DFT results

At the r2SCAN shifted to the HSE06 gap level, Li2Ca5F12 in C2/m, no. 12 shows a static index of refraction (electronic only) of 1.44, an optical permittivity ε_opt of 2.06, an index of refraction at 589 nm of 1.44, an optical anisotropy Δn in the long-wavelength limit of 0.015, a birefringence at 589 nm of 0.015 and a ν_d of 100.
According to r2SCAN+rVV10 shifted to the HSE06 gap, C10H6Cd2Cl4CuN4O4 in C2/c, no. 15 has a static index of refraction (electronic only) of 1.72, an optical permittivity ε_opt of 2.97, an index of refraction at 589 nm of 1.76, an optical anisotropy Δn in the long-wavelength limit of 0.207, a birefringence at 589 nm of 0.225 and a ν_d of 28.
According to r2SCAN shifted to the HSE06 gap, Ba(SeH)F in Amm2, no. 38 has a static index of refraction (electronic only) of 1.87, an optical permittivity ε_opt of 3.49, an index of refraction at 589 nm of 1.92, an optical anisotropy Δn in the long-wavelength limit of 0.019, a birefringence at 589 nm of 0.028 and a ν_d of 25.
At the r2SCAN+U shifted to the HSE06 gap level, NiIr2F8 in C2/m shows a static index of refraction (electronic only) of 2.21, an optical permittivity ε_opt of 4.89, an index of refraction at 589 nm of 2.56, an optical anisotropy Δn in the long-wavelength limit of 0.735, a birefringence at 589 nm of 1.119 and a lowest photon energy with direct absorption coefficient α_dir ≥ 1 μm⁻¹ of 2.13 eV.
At the r2SCAN shifted to the HSE06 gap level, Ru2Ge3 in P-4c2 shows a static index of refraction (electronic only) of 4.59, an optical permittivity ε_opt of 21.0, an index of refraction at 589 nm of 5.22, an optical anisotropy Δn in the long-wavelength limit of 0.239, a birefringence at 589 nm of 0.558 and a lowest photon energy with direct absorption coefficient α_dir ≥ 1 μm⁻¹ of 1.50 eV.
According to r2SCAN shifted to the HSE06 gap, K3Na2LiTeO6 in Cc, no. 9 has a static index of refraction (electronic only) of 1.67, an optical permittivity ε_opt of 2.80, an index of refraction at 589 nm of 1.70, an optical anisotropy Δn in the long-wavelength limit of 0.020, a birefringence at 589 nm of 0.021 and a ν_d of 41.
At the r2SCAN+rVV10 shifted to the HSE06 gap level, YAuSnTe3 in P21/m, no. 11 shows a static index of refraction (electronic only) of 3.78, an optical permittivity ε_opt of 14.3, an index of refraction at 589 nm of 5.24, an optical anisotropy Δn in the long-wavelength limit of 0.486, a birefringence at 589 nm of 1.091 and a lowest photon energy with direct absorption coefficient α_dir ≥ 1 μm⁻¹ of 1.38 eV.
At the r2SCAN shifted to the HSE06 gap level, Er(IO3)3 in P21/c shows a static index of refraction (electronic only) of 1.99, an optical permittivity ε_opt of 3.97, an index of refraction at 589 nm of 2.04, an optical anisotropy Δn in the long-wavelength limit of 0.098, a birefringence at 589 nm of 0.108 and a ν_d of 29.
According to r2SCAN shifted to the HSE06 gap, ZnTeO3 in Pbca, no. 61 has a static index of refraction (electronic only) of 1.99, an optical permittivity ε_opt of 3.96, an index of refraction at 589 nm of 2.04, an optical anisotropy Δn in the long-wavelength limit of 0.140, a birefringence at 589 nm of 0.153 and a ν_d of 27.
At the r2SCAN+U shifted to the HSE06 gap level, CrAsO4 in Cmmm, no. 65 shows a static index of refraction (electronic only) of 2.10, an optical permittivity ε_opt of 4.43, an index of refraction at 589 nm of 2.15, an optical anisotropy Δn in the long-wavelength limit of 0.159, a birefringence at 589 nm of 0.166 and a ν_d of 31.
According to r2SCAN+rVV10 shifted to the HSE06 gap, C10H12Br4CoN2 in P-1, no. 2 has a static index of refraction (electronic only) of 1.73, an optical permittivity ε_opt of 2.98, an index of refraction at 589 nm of 1.76, an optical anisotropy Δn in the long-wavelength limit of 0.159, a birefringence at 589 nm of 0.168 and a ν_d of 29.
At the r2SCAN+U+rVV10 shifted to the HSE06 gap level, RbAgCoBr4 in P21/m shows a static index of refraction (electronic only) of 1.85, an optical permittivity ε_opt of 3.43, an index of refraction at 589 nm of 1.90, an optical anisotropy Δn in the long-wavelength limit of 0.042, a birefringence at 589 nm of 0.046 and a ν_d of 25.